DFT results

| crystal | space group | system | theory | result |
|---|---|---|---|---|
| GaLaIn | P-62m, #189 | - | PET-OMAD-S (machine-learned potential) | average volume per atom 24.6 Å3/atom |
| MgPbSnS3 | P3m1 | - | PET-OMat-S (machine-learned potential) | lowest zone-center optical phonon frequency (negative if imaginary) 49.39 cm-1 |
| MnSc2Mg2S6(110) surface | C2/m, #12 | 5.2 Å thick film | r2SCAN | net spin moment 0.45 Bohr magnetons per atom |
| TiHfS4 | P2_1/m, #11 | Vac(S) (q = 0) (next to 3 Ti), supercell size: 36 atoms | r2SCAN+rVV10 | net μ_spin per cell 1.999 μ_B; maximum atom-resolved spin moment 0.510 μ_B |